Calculated properties

At the MACE-MPA-0 (machine-learned potential) level, lanthanum aluminum tantalum oxide (LaAlTa2O8) [C2, #5] (+2% biaxial strain in (100), no Poisson relaxation) shows a strain energy of 8.401 meV atom⁻¹ and an average in-plane normal stress (+ tensile, − compressive) of 4.792 GPa. According to PET-OMat-S (machine-learned potential), InGaAl3P5 [Imm2] (-1.2% biaxial strain in the (010) plane) has a strain energy of 3.127 meV atom⁻¹ and an average in-plane normal stress (+ tensile, − compressive) of -1.922 GPa. According to PET-OMAD-S (machine-learned potential), V2SeS [Pmmn, #59] ((010) plane strained biaxially by +0.8%) has a strain energy of 1.219 meV atom⁻¹ and an average in-plane normal stress (+ tensile, − compressive) of 1.699 GPa. At the PET-OMat-S (machine-learned potential) level, MoCSi [I4mm, #107] ((001) plane strained biaxially by +0.8%) shows a strain energy of 2.624 meV atom⁻¹ and an average in-plane normal stress (+ tensile, − compressive) of 4.277 GPa. According to CHGNet 0.3.0 (machine-learned potential), gamma-dicalcium silicate [Pnma, #62] ((001) plane strained biaxially by -4.5%) has a strain energy of 23.83 meV atom⁻¹ and an average in-plane normal stress (+ tensile, − compressive) of -6.302 GPa. At the MACE-MPA-0 (machine-learned potential) level, B5P3As2 [R3m] (+3% biaxial strain in the (0001) plane) shows a strain energy of 24.94 meV atom⁻¹ and an average in-plane normal stress (+ tensile, − compressive) of 10.08 GPa. At the MACE-MPA-0 (machine-learned potential) level, magnesium zinc oxide (MgZnO2) [R-3m, #166] ((0001) plane strained biaxially by -4.5%) shows a strain energy of 45.03 meV atom⁻¹ and an average in-plane normal stress (+ tensile, − compressive) of -16.99 GPa. According to PBEsol, Mg2STe [P3m1, #156] (+2% biaxial strain in (0001), no Poisson relaxation) has a strain energy of 6.499 meV atom⁻¹ and an average in-plane normal stress (+ tensile, − compressive) of 1.816 GPa. At the MACE-MPA-0 (machine-learned potential) level, SnRbCsBr2Cl4 [I-4m2, #119] (+4.5% shear deformation between [100] and [001]) shows a strain energy of 1.227 meV atom⁻¹ and a shearing stress (τ) of 0.251 GPa. At the PET-OMAD-S (machine-learned potential) level, insoluble anhydrite (calcium sulfate) ((100) plane strained biaxially by +0.5%) shows a strain energy of 0.316 meV atom⁻¹ and an average in-plane normal stress (+ tensile, − compressive) of 0.801 GPa. According to PET-OMAD-S (machine-learned potential), InGaPSb [Pmm2, #25] (+2% biaxial strain in (001), no Poisson relaxation) has a strain energy of 7.911 meV atom⁻¹ and an average in-plane normal stress (+ tensile, − compressive) of 2.221 GPa. According to PET-OMat-S (machine-learned potential), ideal beta-cristobalite germanium dioxide ((110) plane strained biaxially by -2%) has a strain energy of 8.747 meV atom⁻¹ and an average in-plane normal stress (+ tensile, − compressive) of -3.319 GPa. At the PBEsol level, cubic lanthanum aluminate [Pm-3m, #221] ((001) plane strained biaxially by +2.4%) shows a strain energy of 13.87 meV atom⁻¹ and an average in-plane normal stress (+ tensile, − compressive) of 8.529 GPa. At the PET-OMat-S (machine-learned potential) level, Ag5Cl3I2 [Immm] (+3% biaxial strain in the (001) plane, other dimensions held) shows a strain energy of 10.39 meV atom⁻¹ and an average in-plane normal stress (+ tensile, − compressive) of 2.071 GPa. At the PBEsol level, cadmium zinc sulfide (Cd5ZnS6) [P3m1, #156] ((0001) plane strained biaxially by -1%) shows a strain energy of 1.466 meV atom⁻¹ and an average in-plane normal stress (+ tensile, − compressive) of -0.994 GPa. At the PBEsol level, barium strontium titanium oxide (Ba2SrTi3O9) [Cmm2, #35] ((010) plane strained biaxially by -2.4%) shows a strain energy of 14.35 meV atom⁻¹ and an average in-plane normal stress (+ tensile, − compressive) of -7.974 GPa.